bare tungsten(110), (cyclopentadienyl)trimethoxohafnium adsorbed, 1.13 nm² surface unit cell | transition-state theory on optB88-vdW//r²SCAN+rVV10 (remark: not checked against measurements) | Arrhenius activation energy of molecular desorption (250 °C): 3.29 eV | log10 of the rate constant of molecular desorption in s⁻¹ (150 °C): -16.0 | log10 of the rate constant of molecular desorption in s⁻¹ (250 °C): -8.5 | log10 of the rate constant of molecular desorption in s⁻¹ (350 °C): -3.5 | log10 of the rate constant of molecular desorption in s⁻¹ (450 °C): 0.2
Σ15 (5-12)[11-2] symmetric tilt grain boundary in rock-salt TiN | r2SCAN meta-GGA | radius of the largest interstitial hole, to the nearest nucleus: 2.52 Å
Ta(CH3)(NH3)Cl2* → Ta(CH3)(NH2)Cl2* + H* on the N-terminated ε-TaN(10-11) surface | harmonic transition-state theory on r²SCAN+rVV10//rev-vdW-DF2 (remark: the same calculation in rev-vdW-DF2 missed its lab check on barriers) | log10 of the forward rate constant in s⁻¹ (200 °C): 6.9 | log10 of the forward rate constant in s⁻¹ (300 °C): 8.0 | log10 of the forward rate constant in s⁻¹ (400 °C): 8.8 | log10 of the backward rate constant in s⁻¹ (300 °C, per site at unit coverages): -5.9
TiO2 (anatase, 16 f.u.) with La on 1 of the Ti sites and F on 1 of the O sites, most favorable arrangement found, cell and ions relaxed, space group Pm, axes referred to ideal anatase, a ≤ b | DFT (PBEsol) (remark: not checked against measurements; includes local shifts around the defects) | mean polar displacement of Ti along a: 0.013 Å | mean polar displacement of Ti along b: 0.000 Å | mean polar displacement of Ti along c: 0.000 Å
gaseous ZrCl4(thf), name: tetrachloro(tetrahydrofuran)zirconium | ωB97M-V//ωB97X-D3(BJ) | change in the cation's energy on relaxing from the neutral's geometry: -1.19 eV | change in the anion's energy on relaxing from the neutral's geometry: -0.47 eV
bare Ru(0001) versus amorphous SiO2 with 4.1 OH per nm², initial uptake of MoCl5 after the inhibitor trimethoxy(propyl)silane (100 Pa; a full layer wherever it stays), precursor at 10 Pa | transition-state theory on r²SCAN+rVV10 (no better than guessing on published processes) (remark: this method missed its lab check on sticking probabilities; first steps on ideal surfaces, not a film's selectivity; one patch of a glass that a learned potential made; the slab has a lower form; this approach missed its lab check on selectivity; uptake on Ru(0001) may be too high; uptake on SiO2 may be too low) | log10 of the uptake rate on Ru(0001) over that on SiO2 (250 °C): 1.0 | log10 of the uptake rate on Ru(0001) over that on SiO2 (400 °C): 1.8 | log10 of the uptake rate on Ru(0001) over that on SiO2 (550 °C): 2.2
the reaction Ir(CH2CHCH2)(CO)2* → Ir(CO)2* + CH2CHCH2* on Si-terminated IrSi(011) (axes b < a < c) | rev-vdW-DF2 (remark: this method puts whole depositions too far uphill) | reaction energy (each species adsorbed separately): -0.82 eV
diamond cubic Si (space group Fd-3m), Al on Si's site next to Pt on Si's site, charge 0, spin 1/2, about C1 symmetry, nucleus: Si with 3 Si at 2.34 to 2.36 Å and 1 Pt at 2.35 Å, with the most spin | HSE06 hybrid DFT (remark: the isotropic part lacks core polarization) | isotropic ²⁹Si hyperfine coupling a: -69.3 MHz | axial ²⁹Si hyperfine coupling b (A∥ = a + 2b): -25.6 MHz
clean (111) surface of iridium, surface Ir atom (bonded to 9 Ir, and to Mo of the adsorbate; level with the adsorbate-free surface's top heavy atom; one of 2 alike) beside reacted Mo(CO)6 (split into C4MoO4 (on Ir) and 2 × CO (on Ir)), surface coverage 0.98 nm⁻² | PBEsol ΔSCF on r²SCAN+rVV10 geometries (remark: its lab check passed, but had no case like this; other products may be lower) | core-level Ir 4f7/2 binding energy (from the Fermi level, calibrated to one measured line): 60.40 eV | core-level Ir 4f7/2 binding-energy shift (relative to the substrate's own line): -0.41 eV
IGZO (space group P2/m, no. 10), interstitial Ga, Ga and Zn ordered in rows, charge +2, spin 1/2, about Cs symmetry, nucleus: Zn with 5 O at 1.93 to 2.14 Å, 4.81 Å from the atom with the most spin, mean of 2 alike | DD-PBE0 on HSE06 geometries (remark: this charge is never the stable one; the isotropic part lacks core polarization) | isotropic ⁶⁷Zn hyperfine coupling a: 7.64 MHz | axial ⁶⁷Zn hyperfine coupling b (A∥ = a + 2b): 0.27 MHz
copper dialuminide (space group I4/mcm, no. 140), Sn atom occupying an Al lattice site | r2SCAN meta-GGA (remark: not checked against measurements) | formation energy relative to that of Sn's most stable site (extreme Cu-rich limit, where a native defect costs no energy): 0.00 eV | formation energy relative to that of Sn's most stable site (extreme Al-rich limit, where a native defect costs no energy): 0.00 eV | formation energy relative to that of Sn's most stable site (chemical potentials midway between their two extremes): 0.00 eV
Mg2Ir5SiB2 (space group P4/mbm, no. 127), geometry optimized at the r²SCAN level | r²SCAN with spin–orbit coupling + Boltzmann transport with a constant relaxation time (remark: the same calculation in r2SCAN missed its lab check on Hall coefficients for a constant mean free path; the mean Hall coefficient's sign depends on the scattering that is assumed; so anisotropic that a polycrystal's value can lie far from the mean) | ordinary weak-field Hall coefficient at 295 K (negative if electron-like) (field along a): 3.46 ×10⁻¹⁰ m³/C | ordinary weak-field Hall coefficient at 295 K (negative if electron-like) (field along c): 9.82 ×10⁻¹⁰ m³/C | ordinary weak-field Hall coefficient at 295 K (negative if electron-like) (averaged over directions): 5.58 ×10⁻¹⁰ m³/C
HfO2 (space group P42/nmc), Cu on Hf's site | r2SCAN meta-GGA (remark: this charge state isn't settled) | distance from the Cu atom to its nearest neighbour, O (charge +7): 1.80 Å | displacement of the Cu atom from the lattice site (charge +7): 0.92 Å | distance from the Cu atom to its nearest neighbour, O (charge -2): 1.95 Å | displacement of the Cu atom from the lattice site (charge -2): 0.32 Å | distance from the Cu atom to its nearest neighbour, O (charge -3): 2.10 Å | displacement of the Cu atom from the lattice site (charge -3): 0.24 Å
brookite TiO2 with 2 La substituting for Ti and 1 O vacancy per 8 formula units, fully optimized lattice, most stable atomic arrangement found | DFT-LDA (remark: the same calculation in r2SCAN+rVV10 missed its lab check; the rutile cell is probably only metastable; the rutile cell is partly reconstructed; the brookite cell is probably only metastable; the brookite cell is partly reconstructed; these methods wrongly put other TiO2 phases below rutile; the brookite cell's phonons weren't tested) | energy relative to the rutile phase: -160.3 meV per formula unit
bare ruthenium(0001), full inhibitor layer of methoxytrimethylsilane (bound by SiMe3(OMe) → SiC4H11O* + ½ H2), supercell area 1.57 nm², surface density 2.5 molecules per nm² | r²SCAN+rVV10 (remark: a molecule has in effect broken) | diameter of the widest opening once the most weakly held molecule is removed: 5.7 Å | fraction of the surface covered by the molecules' van der Waals spheres: 0.92 | diameter of the widest opening: 1.0 Å | mean height of the molecules' top atoms above the surface: 5.0 Å
vacant Si site near the SiO2/4H-SiC interface, SiO2 on both polar faces, 3.8 Å from the SiO2/4H-SiC(000-1) interface (C face, interface 2), on the SiC side, site bonded to 4 C | HSE06 hybrid DFT (remark: one site in one model; this method missed its lab check) | isotropic C-13 hyperfine coupling of the atom with the most spin (charge state -2): 67.8 MHz
isolated system of one neutral chlorine atom and one neutral strontium atom, b = 0 trajectory on the lowest electronic state found, as a function of relative translational energy | scalar-relativistic Hartree-Fock (remark: not checked against measurements) | distance of closest approach (at 1 eV): 1.948 Å | distance of closest approach (at 3 eV): 1.864 Å | distance of closest approach (at 10 eV): 1.675 Å | distance of closest approach (at 30 eV): 1.410 Å | distance of closest approach (at 100 eV): 1.075 Å | distance of closest approach (at 300 eV): 0.798 Å
glassy GeO2, reaction Ge-O + H2O → Ge-OH + H-O of one molecule with one Ge-O bond, site selected as typical, Ge–O distance 1.75 Å, first shell of 4 O for the attacked Ge and 2 Ge for the leaving O, Ge–O–Ge = 122° | PBE0-D3(BJ) on r²SCAN+rVV10 geometries (remark: a learned potential made the glass) | calculated gap of the cell at Γ (before the molecule comes): 5.71 eV | calculated gap of the cell at Γ (with the molecule beside it, before it reacts): 5.70 eV
reaction Mo(PhEt)2* → Mo(PhEt)* + PhEt* on Mo(110), PhEt: ethylbenzene | optB88-vdW//rev-vdW-DF2 (remark: the same calculation in rev-vdW-DF2 missed its lab check; the path may rise further; only an estimate, as no saddle converged) | activation barrier from the adsorbed reactant: 1.09 eV | energy of the transition state relative to the gas-phase reactant: -1.01 eV
SiBrI* → SiI* + Br* on the Si/Ti-terminated C54-TiSi2(131) surface (lattice parameters a < b < c) | harmonic transition-state theory on rev-vdW-DF2 (remark: this method missed its lab check on barriers; the surface itself rearranges; a lower minimum than the products' lies just after the saddle; the barrier may be far too high, as the path may not begin at the reactant's lowest pose; the saddle is mainly another motion than the bond's breaking) | log10 of the backward rate constant in s⁻¹ (300 °C, per site at unit coverages): 6.1
amorphous Al2O3 film between (110)-oriented molybdenum electrodes, mean line of the regular O atoms 3 to 5.5 Å from the metal in the amorphous Al2O3 in a stack | LAK ΔSCF on r²SCAN geometries (remark: one small model of the interface; the stack has a lower, rebuilt form; the oxide's binding energies are probably too high) | core-level O 1s binding energy (from the Fermi level, calibrated to one measured line): 531.48 eV
unsupported 6-cation-layer Hf0.5Zr0.5O2 (001) slab cleaved from the monoclinic P21/c phase, alternating Hf and Zr planes, 3 H2O adsorbed per 27 Å² cell on each surface | one-shot HSE06 on r²SCAN+rVV10 orbitals and geometries (remark: not checked against measurements; some molecules are loosely bound and turn easily; sensitive to the arrangement of H; the k-mesh can miss a band edge) | electron affinity (from the bulk band edge, face with the higher vacuum level): 1.20 eV | electron affinity (from the bulk band edge, face with the lower vacuum level): 0.95 eV
lutetium vacancy on the lutetium-terminated (010) face of LuSi in the CrB structure, ideal bulk truncation, energetically most favorable termination | RPBE + transition-state theory with r²SCAN vibrations (remark: the same calculation in r2SCAN missed its lab check on pure metals' adatoms; uses lower magnetic states in which it wasn't relaxed; this ideal face wouldn't be stable in equilibrium) | log10 of the defect's own diffusion coefficient in cm²/s at 300 °C (along [001]): -24.2 | log10 of the surface mass-transport diffusivity δD in cm³/s at 100 °C (along [001], stoichiometric crystal): -48.4 | log10 of the surface mass-transport diffusivity δD in cm³/s at 300 °C (along [001], stoichiometric crystal): -34.7 | log10 of the surface mass-transport diffusivity δD in cm³/s at 400 °C (along [001], stoichiometric crystal): -30.9
Sc-substituted wurtzite AlN (16.7% cation-site substitution), -2% biaxially strained (0001) film, disorder represented by a single Al40Sc8N48 SQS, concerted polarization flip through the flat-layered hexagonal structure | DFT (PBEsol) (remark: not checked against measurements) | switching barrier: 448.2 meV per formula unit | energy of the reversed state relative to the start, with the dopants left in place: 1.1 meV per formula unit
lithium niobate (space group R3c, no. 161), LiNbO3 structure, under uniaxial tensile stress along [10-11] | r2SCAN meta-GGA (remark: the structure may change to another form before the highest stress; past the first instability in r2SCAN) | transverse strain (perpendicular to the load and to [-12-10], at 22.5% tensile strain): -2.6 %
Ga-Zn-O in the amorphous phase (Ga:Zn at. ratio 1:5), O atom (bonded to 4 Zn; 3.26 Å from the defect) at an O vacancy (charge +2; the missing O was bonded to 1 Ga and 3 Zn; nearest metals Zn at 2.3 Å, Zn at 2.4 Å, Ga at 2.7 Å, Zn at 2.7 Å and Zn at 3.2 Å) | r2SCAN meta-GGA (remark: not checked against measurements; a learned potential made the glass; without the cell's charged background, about 0.2 eV higher per unit of positive charge; with the core hole its sign may differ) | initial-state O 1s binding-energy shift (relative to its element's mean in the defect-free film): 0.24 eV | initial-state O 1s binding-energy shift (relative to the same atom without the defect): 0.37 eV
gaseous HfCp(OMe)3, name: (cyclopentadienyl)trimethoxohafnium | binary-encounter-Bethe (BEB) theory on Hartree-Fock orbitals with an ωB97M-V threshold (remark: not checked against measurements; Hartree-Fock's electronic state may differ from DFT's) | peak total electron-impact ionization cross section: 27.0 Å² | electron energy at the peak of the ionization cross section: 80 eV
the reaction SiH2Cl2* → SiHCl2* + H* on Rh(211) | r²SCAN+rVV10//rev-vdW-DF2 (remark: not checked against measurements; the slab's lower magnetic state isn't used) | reaction energy (each species adsorbed separately): -1.97 eV
beta-silicon carbide, migration of the Pt interstitial, path: the lowest for long-range travel, charge 0 | r2SCAN meta-GGA (remark: not checked against measurements) | migration barrier: 2.20 eV | migration volume (positive if pressure raises the barrier): 0.8 Å³ | slope of the migration barrier with tensile biaxial strain in the (001) plane (minimum over orientations): -78 meV/% | slope of the migration barrier with tensile biaxial strain in the (001) plane (maximum over orientations): 17 meV/% | slope of the migration barrier with tensile strain under uniaxial stress along [110] (minimum over orientations): -186 meV/% | slope of the migration barrier with tensile strain under uniaxial stress along [110] (maximum over orientations): 104 meV/%
amorphous oxide with a metal composition of In:Ga:Zn = 2:1:1, Ga atom (bonded to 5 O at 1.83 to 2.23 Å), sample 3, generated by quenching, no defect introduced | r2SCAN meta-GGA (remark: such values missed their lab check; a learned potential made the glass) | quadrupole coupling C_Q of ⁷¹Ga: 13.9 MHz | field-gradient asymmetry η: 0.62
α-cristobalite SiO2(101) surface with 4.9 single silanols/nm², etch step (*O)3Si(CH3) + H(g) → (*O)3Si(CH2•) + H2(g) (H• taking H), 1.63 nm² supercell | transition-state theory on rev-vdW-DF2//r²SCAN+rVV10 (remark: r2SCAN+rVV10 missed its lab check on barriers; semilocal DFT tends to lower or remove radicals' barriers) | log10 of the rate of crossing the barrier in s⁻¹ (from the gas at 1 Torr, per free site, 25 °C): 4.1 | log10 of the rate of crossing the barrier in s⁻¹ (from the gas at 1 Torr, per free site, 250 °C): 4.7 | log10 of the rate of crossing the barrier in s⁻¹ (from the gas at 1 Torr, per free site, 600 °C): 5.0
dissociation of AlO(OH) into Al(OH) and O in the gas phase | B2GP-PLYP-D3(BJ)//ωB97X-D3(BJ) (remark: not checked against measurements) | bond dissociation energy at 0 K: 4.39 eV